Computed values

Within rVV10, the (0001) surface of Pt8Ag in P-31m (13.6 Å film) is found to have an electron work function of 5.89 eV.
The (110) facet of InNb<sub>8</sub> in I4/mmm (13.9 Å film) was studied in DFT-HSE06, where its electron work function equals 4.50 eV.
A thin (100)-oriented layer of Al<sub>3</sub>MoTi<sub>2</sub> (about 8 Å thick (on the ordered crystal's own axes), with Ge for the outermost Al) was studied in vdW-DF-cx, where its electron work function equals 3.79 eV.
Within rev-vdW-DF2, the (0001) facet of AlPdMg<sub>2</sub> in P6<sub>3</sub>/mmc (8.6 Å film) is found to have an electron work function of 3.07 eV.
The (0001) facet of W<sub>2</sub>Nb in P-3m1 (11.0 Å film) was studied in DFT-r2SCAN, where its electron work function equals 3.47 eV.
A (001) film of Fe2Pt (about 11 Å thick, with Ni for the outermost Fe) was studied in DFT-PBEsol, where its electron work function equals 5.02 eV.
Within DFT-PBEsol, the (101) surface of HfTi2Zn3 in P4/mmm (12.0 Å film) is found to have an electron work function of 3.97 eV.
The (001) surface of Mn6Co5Pt in Immm (18.2 Å film) was studied in DFT-HSE06, where its electron work function equals 3.98 eV.
Within DFT-PBEsol, the (010) facet of TaHf<sub>5</sub>C<sub>6</sub> in C2/m (4.9 Å film) is found to have an electron work function of 3.56 eV.
Within DFT-HSE06, the (100) facet of Ga<sub>2</sub>CuPdCa in I-4m2 (8.5 Å film) is found to have an electron work function of 3.76 eV.
Within r²SCAN+rVV10, the (100) surface of WRuO4 in Cmmm (10.2 Å film) is found to have an electron work function of 5.79 eV.
Within DFT-r2SCAN, a thin (10-10)-oriented layer of VMoC<sub>2</sub> (about 10 Å thick, with B for the outermost C) is found to have an electron work function of 4.80 eV.
A (10-11) film of Ni2AuIn4 (about 7 Å thick (on the ordered crystal's own axes)) was studied in SOGGA, where its electron work function equals 4.03 eV.
Within DFT-PBEsol, the (110) facet of AlRhRuTi in F-43m (4.3 Å film) is found to have an electron work function of 4.72 eV.
Within DFT-PBEsol, the (110) facet of PdAsO<sub>4</sub> in I4<sub>1</sub>md (6.9 Å film) is found to have an electron work function of 7.12 eV.
A thin (001)-oriented layer of Zr<sub>8</sub>Sc (about 9 Å thick) was studied in DFT-HSE06 (remark: doubtful: this k-mesh is coarse for a metal), where its electron work function equals 3.72 eV.